gaseous PHMe (name: hydrido(methyl)phosphorus) was studied in ωB97M-V//ωB97X-D3(BJ), where its P 3p share of the orbital emptied by vertical ionization equals 93 %, its H 1s share of the orbital emptied by vertical ionization equals 5 % and its root-mean-square radius of the orbital emptied by vertical ionization equals 1.5 Å.
Within ωB97M-V//ωB97X-D3(BJ), gaseous P(CF3) (name: (trifluoromethyl)phosphorus) is found to have a P 3p share of the orbital emptied by vertical ionization of 93 %, a F 2p share of the orbital emptied by vertical ionization of 4 % and a root-mean-square radius of the orbital emptied by vertical ionization of 1.4 Å.
Within ωB97M-V//ωB97X-D3(BJ), gaseous P(vinyl)3 (name: trivinylphosphine) is found to have a P 3p share of the orbital emptied by vertical ionization of 49 %, a C 2p share of the orbital emptied by vertical ionization of 36 %, a P 3s share of the orbital emptied by vertical ionization of 10 % and a root-mean-square radius of the orbital emptied by vertical ionization of 2.0 Å.
gaseous PH2(iPr) (name: isopropylphosphine) was studied in ωB97M-V//ωB97X-D3(BJ), where its P 3p share of the orbital emptied by vertical ionization equals 69 %, its P 3s share of the orbital emptied by vertical ionization equals 11 %, its C 2p share of the orbital emptied by vertical ionization equals 11 %, its H 1s share of the orbital emptied by vertical ionization equals 6 % and its root-mean-square radius of the orbital emptied by vertical ionization equals 1.7 Å.
Within ωB97M-V//ωB97X-D3(BJ), gaseous PI2 (name: phosphorus diiodide) is found to have a P 3p share of the orbital emptied by vertical ionization of 64 %, a I 5p share of the orbital emptied by vertical ionization of 35 % and a root-mean-square radius of the orbital emptied by vertical ionization of 2.0 Å.
Within ωB97M-V//ωB97X-D3(BJ), gaseous PH(tBu) (name: (tert-butyl)hydridophosphorus) is found to have a P 3p share of the orbital emptied by vertical ionization of 93 % and a root-mean-square radius of the orbital emptied by vertical ionization of 1.6 Å.
gaseous P(SH) (name: (sulfanyl)phosphorus) was studied in ωB97M-V//ωB97X-D3(BJ) (remark: a ground state's spin is unsure), where its P 3p share of the orbital emptied by vertical ionization equals 67 %, its S 3p share of the orbital emptied by vertical ionization equals 32 % and its root-mean-square radius of the orbital emptied by vertical ionization equals 1.7 Å.
Within ωB97M-V//ωB97X-D3(BJ), gaseous P(CF3)2 (name: bis(trifluoromethyl)phosphorus) is found to have a P 3p share of the orbital emptied by vertical ionization of 88 %, a F 2p share of the orbital emptied by vertical ionization of 7 % and a root-mean-square radius of the orbital emptied by vertical ionization of 1.4 Å.